K on Ge's site in Ge4SeS3 (P-1) (an ordered alloy, on the 2i site with 3 S neighbours at a mean 2.44 Å) was studied in HSE06 + a hydrogenic model with r2SCAN's band mass (remark: not checked against measurements), where its acceptor ionization energy (-1/0) equals 0.04 eV and its Ec − ε(-1/0) equals 1.59 eV.
A pair made of Au on a lattice site and vanadium at an interstitial site in silicon-I (most stable geometry for each charge state) was studied in DFT-r2SCAN (remark: the spin is unsure), where its ε(0/+1) − Ev equals 0.08 eV, its ∂(ε(+1/0) − E_VBM)/∂P equals -5 meV/GPa and its shift per unit pressure of the (+1/0) trap depth measured from the conduction band edge, EC − ET equals -13 meV/GPa.